DFT results

When Ta2W2TiC5 (I4/mmm) is calculated with GGA-PBEsol, the volume is 10.5 Å³/atom.
We ran optB88-vdW on a sheet of Mg2H2O3 (P-3m1) (2 layers) and found that its computed band gap is 3.43 eV.
When a (11-20)-oriented surface of AlAsInP (R3m, No. 160) (8.1 Å thick film) is calculated with WC (remark: doubtful: it includes the strain energy of another functional's geometry), the surface energy is 0.75 J/m2.
When a (111)-oriented surface of cubic strontium difluoride (Fm-3m, No. 225) (16.6 Å thick film) is calculated with WC, the computed smallest direct gap is 6.612 eV.
We ran vdW-DF2 on a (11-20)-oriented surface of cadmium zinc selenide CdZnSe2 (P3m1, No. 156) (6.2 Å thick film) and found that its ionization energy is 6.15 eV.
When a neutral Sn-on-Pt antisite in SnPtS4 (Imma) (24-atom cell, from the pure elements) is calculated with SCAN (remark: doubtful: it includes the strain energy of another functional's geometry), the defect formation energy is 0.19 eV.
We ran GGA-PBE on the (010) surface of baddeleyite-type TiO2 (P21/c) (4.9 Å film) and found that its electron affinity is 3.80 eV. In the lab, TiO2 (rutile, P42/mnm) shows an electron affinity of 4 eV (single crystal, derived from Au barrier height, assuming effective mass 9 m0, Au Schottky barrier).
When a neutral O vacancy (site 6 of 6) in Hf3ZrO8 (Pmm2) (24-atom cell) is calculated with PBE0@PBE, the computed widest gap near the Fermi level is 3.298 eV and the computed gap between filled and empty levels is 2.790 eV.
When a 2D form of CdMoO6Te (P-42_1m, No. 113) (N = 2 layers) is calculated with DFT-LDA, the electron affinity is 5.36 eV.
We ran PBE+D3(BJ) on an As_{Te} center (next to 3 In and 3 Sb) in a sheet of InSbTe3 (1 in every 12 substituted) (remark: doubtful: it includes the strain energy of another functional's geometry) and found that its substitution energy is 0.81 eV.
We ran GGA-PBE on the (100) surface of cristobalite-type BAsO4 (I-4) (4.6 Å film) and found that its electron affinity is 3.63 eV.
We ran PBE+D3 on a neutral P_{i} center in wurtzite boron monophosphide (periodic cell with 36 atoms) (remark: doubtful) and found that its net spin moment of the cell is 0.097 μB and its largest spin moment on one atom is 0.017 μB.